## InBi intermetallic, slab cut parallel to the (100) plane, ~10 Å thick
r2SCAN meta-GGA results
work function: 4.06 eV

## BaAg2Se2 (barium silver selenide) [No. 139], neutral silver self-interstitial, relative to the pure elements, supercell of 25 atoms
PBE+D3 results
remark: doubtful: it includes the strain energy of another functional's geometry
defect formation energy: 2.25 eV

## Hf3S5Se [No. 156], phosphorus atom occupying a sulfur lattice site (site 1 of 5), on 1 of 20 sublattice sites
r2SCAN+D3(BJ) results
lattice constant a: 3.629 Å
lattice constant c: 17.85 Å
mean distance from the doped site to its 3 nearest neighbours: 2.523 Å
change in volume per atom: -0.170 %

## Hf3TaSe7Te [P3m1], Sb substituting for Ta, 1 in 4
rVV10 results
density of states within about 0.4 eV of the Fermi level: 0.213 states/eV per atom

## monoclinic NaOH [P21/m], neutral F interstitial, 24-atom cell, from the pure elements
PBE+D3(BJ) results
remark: doubtful: it includes the strain energy of another functional's geometry
defect formation energy: -1.62 eV

## ZrHfSe3Te [No. 6], two-dimensional crystal, 2 ML
PBE+D3(BJ) results
cleavage energy: 0.46 J/m²

## W2S3Se [No. 156], neutral selenium antisite on the sulfur site (site 2 of 3), relative to the pure elements, supercell of 24 atoms
DFT-LDA results
remark: doubtful: it includes the strain energy of another functional's geometry
defect formation energy: 0.62 eV

## Cs2SnF6 (cesium tin fluoride) [No. 164], (11-20) surface plane, 12.6 Å thick film
DFT (PBEsol) results
calculated band gap: 5.20 eV

## HfTi2Fe [P4/mmm], (110) surface, 6.3 Å film
DFT-LDA results
remark: doubtful
work function: 4.34 eV

## Hg4Zn2S3Te3 [Pm]
Stillinger-Weber (force field) results
shear modulus (Hill average): 19.80 GPa
Young's modulus (Hill average): 53.61 GPa
highest zone-centre vibration of the computed cell: 408.3 cm⁻¹

## BiSbSeTe2 [Pm], sheet, 2 layers
PBE+D3(BJ) results
remark: doubtful
electron affinity: 4.97 eV

## LuF3 (lutetium fluoride) [No. 165]
DFT (PBE) results
calculated widest gap near the Fermi level: 7.674 eV
calculated gap between filled and empty levels: 7.674 eV

## (110)-oriented rock-salt RbH surface, 6.3 Å thick film
PBE+D3(BJ) results
ionization potential: 3.08 eV

## Mg3SeO6 [No. 148]
MACE-MPA-0 (machine-learned potential) results
volume: 10.6 Å³ per atom

## In5GaN6 (indium gallium nitride) [No. 157], zinc atom occupying an indium lattice site (site 2 of 2), on 1 of 15 sublattice sites
MACE-MPA-0 (machine-learned potential) results
substitution energy: 0.22 eV

## TaMoN2 (tantalum molybdenum nitride) [No. 164], (10-10) surface plane, 10.0 Å thick film
DFT-LDA results
work function: 4.55 eV